Simulation summary

aqueous-phase [Cu(C6H5N3)(H2O)2]+, T-shaped, singlet, ligand bound by 1 ring N, protonated at ring N; ligand, in any protonation state: benzotriazole by ωB97M-V/SMD//B3LYP-D4 with 12 explicit outer waters => total intrinsic atomic orbital charge on the outer waters 0.21 e
amorphous SiO2 surface with 4.1 OH groups per nm², gain peak (mostly the symmetric C-H stretch of CH3 bonded to Si) in the infrared difference spectrum (after less before, reacting groups only, field normal to the surface, 20 cm-1 line width) of the step O-H* + SiMe3(OEt) → O-SiMe3* + EtOH, 1.5 nm² supercell by r2SCAN+rVV10 (remark: not checked against measurements; one small patch, and a learned potential made the glass; the product may have lower forms) => infrared intensity gained (per cell, as that of one line of the same height) 2.8 km/mol
interstitial oxygen near the interface between amorphous HfO2 and the underlying amorphous InGaZnO4, inside the amorphous HfO2 film, 3.9 Å off interface 1, +2 state bonded to 3 hafnium and 1 oxygen, -2 state bonded to 3 hafnium by TASK (remark: one site in one model; a metastable level in HSE06; includes a wider rearrangement of the stack; the defect moves or rebonds away from this site; not converged with the cell's size; its depth differs with its charge; the same calculation in HSE06 missed its lab check) => transition level above valence band of amorphous InGaZnO4 (-1/-2) 1.10 eV
T-phase (P42/nmc) ZrO2 (110) film with 6 layers of metal ions and vacuum on both sides, planes indexed using lattice constants 3.6, 3.6, 5.2 Å, after adsorption of 1 H2O on each face of the 26 Å² cell by r2SCAN+rVV10 (remark: not checked against measurements; it may have no barrier to the lower form; only metastable) => surface stress along the cell's 5.08 Å edge (positive if tensile) 0.21 N/m, surface stress perpendicular to the cell's 5.08 Å edge (positive if tensile) 1.61 N/m, magnitude of the shear surface stress along the cell's 5.08 Å edge 0.53 N/m
interstitial O at the (114)[1-10] symmetric tilt grain boundary in C11b WSi2, one solute atom per 0.82 nm² by r2SCAN (remark: not checked against measurements) => segregation energy from an interstitial site in bulk WSi2 (negative if bound) (most stable site) -2.96 eV
CH2CHCCH on Al/Co-terminated CoAl(110) by RPBE//rev-vdW-DF2 (remark: the same calculation in rev-vdW-DF2 missed its lab check on binding energies) => harmonic free energy of adsorption at 10 Pa (200 °C) -0.39 eV, harmonic free energy of adsorption at 10 Pa (300 °C) -0.08 eV, harmonic free energy of adsorption at 10 Pa (400 °C) 0.22 eV
SiCl4 adsorbed on W(110) by detailed balance with unit sticking on optB88-vdW//rev-vdW-DF2 (remark: the same calculation in rev-vdW-DF2 missed its lab check on binding energies) => log10 of the desorption rate constant in s⁻¹ (200 °C) 9.8, log10 of the desorption rate constant in s⁻¹ (300 °C) 10.8, log10 of the desorption rate constant in s⁻¹ (400 °C) 11.4
amorphous InGaZnO4 of low density (5.24 g/cm³), Zn atom (with a share of the trapped electrons; neighbours O at 1.90, 1.98 and 2.20 Å; nearest metal Ga at 2.51 Å; 1.75 Å from the defect) at an O vacancy (charge 0; the missing O was bonded to 1 Ga and 3 Zn; nearest metals Ga at 1.6 Å, Zn at 1.7 Å, Zn at 2.5 Å, Zn at 2.6 Å and Zn at 3.7 Å) by r2SCAN (remark: such values missed their lab check; a learned potential made the glass) => quadrupole coupling C_Q of ⁶⁷Zn 26.6 MHz, field-gradient asymmetry η 0.53
adsorbed CH3 on the (10-11) surface of ruthenium, 0.93 nm² surface supercell by optB88-vdW//rev-vdW-DF2 (remark: at best metastable in rev-vdW-DF2; a forced packing, past saturation) => mean adsorption energy per adsorbate (negative if bound) (11.9 per nm²) -1.56 eV, mean adsorption energy per adsorbate (negative if bound) (13.0 per nm²) -1.36 eV
sphalerite-type GaN with Ca and Zr occupying 8.33% and 8.33% of the cation sublattice, respectively, zero stress, one Ga40Ca4Zr4N48 special quasirandom structure (SQS) by HSE06 on r2SCAN+rVV10 geometries (remark: not checked against measurements) => energy relative to the wurtzite phase 36.5 meV per formula unit
interstitial O2 in a-InGaZnO with In:Ga:Zn = 1:3:6, at a void-edge site hosting molecular O2 (S = 1) at q = 0, neither O coordinated to a metal, EF = EC, O2 gas reference by HSE06 (remark: a learned potential made the glass; not checked against measurements, and a related check on crystals missed; without dispersion; one site in one model) => formation energy (charge 0) 0.39 eV, formation energy (charge -1) 0.09 eV, formation energy (charge -2) -0.63 eV
clean Ga-adatom GaN(0001)-(2×2) surface, reaction Al(CH3)3(g) → Al(CH3)2* + CH3* (dissociative adsorption; Al(CH3)2 goes to the Ga rest atom and CH3 to the Ga adatom) at an adatom and the nearest rest atom (bare Ga and bare Ga), surface cell area 1.05 nm² by rev-vdW-DF2//r2SCAN+rVV10 (remark: r2SCAN+rVV10 missed its lab check on barriers; a higher saddle may lie on the way; the saddle covers only a later part of the step) => activation barrier (from the start of the path) -0.02 eV, transition-state energy (relative to the separated reactants) -1.46 eV, reverse barrier 0.27 eV, overall barrier (largest rise from any state to a later one) 0.00 eV
zinc-blende GeSi (space group F-43m), C on Ge's site, ordered model, neutral, 1e20 defects/cm³ by r2SCAN + T-matrix and Boltzmann transport (remark: this method missed its lab check; the real, disordered material conducts heat much less well) => mean phonon-defect scattering rate from the force-constant change alone (0.5 THz) 0.0013 ns⁻¹, mean phonon-defect scattering rate from the force-constant change alone (1 THz) 0.026 ns⁻¹, mean phonon-defect scattering rate from the force-constant change alone (1.5 THz) 0.20 ns⁻¹, mean phonon-defect scattering rate from the force-constant change alone (2 THz) 1.2 ns⁻¹, mean phonon-defect scattering rate from the force-constant change alone (3 THz) 22 ns⁻¹, mean phonon-defect scattering rate from the force-constant change alone (4 THz) 71 ns⁻¹
CH2CCH(a) → CH2C(a) + CH(a) on the copper (111) surface by harmonic transition-state theory on rev-vdW-DF2 (remark: this method missed its lab check on barriers) => log10 of the forward rate constant in s⁻¹ (200 °C) -4.6, log10 of the forward rate constant in s⁻¹ (300 °C) -1.7, log10 of the forward rate constant in s⁻¹ (400 °C) 0.4, log10 of the backward rate constant in s⁻¹ (300 °C, per site at unit coverages) 9.6
Si dangling bond (backed by two Si and one Ge) with added H near the interface of HfO2/SiO2 on Si0.5Ge0.5(001) strained to Si, lower Si0.5Ge0.5 (001) face against SiO2, interface 4, 0.6 Å into Si0.5Ge0.5 by HISS (remark: one site in one model; a lower structure may be missing; the same calculation in HSE06 missed its lab check) => passivation reaction energy (negative if exothermic) exchanging atoms with H2 molecules (Fermi level at mid-gap of Si0.5Ge0.5) -1.12 eV
indium phosphide (InP), V_In-V_P complex, charge -1, spin 1/2, about C3v symmetry, nucleus: In with 3 P at 2.53 to 2.54 Å, with the most spin, mean of 3 alike by HSE06 (remark: this charge is never the stable one; the isotropic part lacks core polarization) => isotropic ¹¹⁵In hyperfine coupling a 320 MHz, axial ¹¹⁵In hyperfine coupling b (A∥ = a + 2b) 52.7 MHz
amorphous SiO2 with one added Zn atom, charge state 0, averaged over cells by HSE06 on r2SCAN geometries (remark: not checked against measurements; a learned potential made the glass) => barrier to migrate 10 Å from its lowest site 1.22 eV
deformation-type (intrinsic) stacking fault on (111) in a random fcc Ag0.25Au0.75 alloy, no solute enrichment or depletion by PBEsol on r2SCAN geometries (remark: the same calculation in r2SCAN missed its lab check) => fault energy 27.2 mJ/m²
S-segregated Cu(111)/wz-AlN(0001) coincidence interface, Al-terminated, minimum-energy site, areal solute density 1/0.72 nm⁻², commensurate 13:9 surface cells, θ = 13.9°, ε(AlN) = -2.2%, -2.2% by r2SCAN (remark: an idealized interface, with no sites tried inside the AlN) => shortest S-Al distance from the solute 2.32 Å, shortest S-Cu distance from the solute 2.53 Å, Bader charge of the S solute -1.06 e, Voronoi volume of the S solute 13.5 Å³
CH3NCH on Hf/N-terminated HfN(100) by r2SCAN+rVV10//rev-vdW-DF2 (remark: the same calculation in rev-vdW-DF2 missed its lab check; the program warned about an electronic state) => formation energy (against CH4(g), NH3(g) and H2(g)) 1.77 eV
V_O–2F complex near the a-SiO2/a-InGaZnO4 interface in model 2, at a depth of 1.2 Å in amorphous InGaZnO4 from interface 1 by HISS (remark: one site in one model; the defect moves or rebonds away from this site; a nearby site is lower; a lower structure may be missing; not checked against measurements) => binding energy (positive if bound) relative to 2 free F atoms (Fermi level at the VBM of amorphous InGaZnO4) 2.72 eV, binding energy (positive if bound) relative to 2 free F atoms (Fermi level at mid-gap of amorphous InGaZnO4) 6.28 eV
wurtzite ZnO with Mg on 50% of the cation sites, (0001) film at 0% biaxial strain, one quasi-random Zn24Mg24O48 cell by LDA (remark: the same calculation in r2SCAN+rVV10 missed its lab check) => optical permittivity perpendicular to c 3.68, optical permittivity along c 3.77
Mo6SbS8 (space group R-3), r2SCAN structure by r2SCAN => ballistic conductance per area (across the (0001) plane) 0.240 ×10¹⁵ S/m², ballistic conductance per area (across the (10-10) plane) 0.130 ×10¹⁵ S/m², ballistic conductance per area (across the (11-20) plane) 0.129 ×10¹⁵ S/m², ballistic conductance per area (across the (10-11) plane) 0.174 ×10¹⁵ S/m²
surface step SiHOC(CH3)(CHC(CH3)(O))* → SiOC(CH3)(CHC(CH3)(O))* + H* on the Ir(211) surface by r2SCAN+rVV10//rev-vdW-DF2 (remark: not checked against measurements) => reaction energy (each species adsorbed separately) -1.35 eV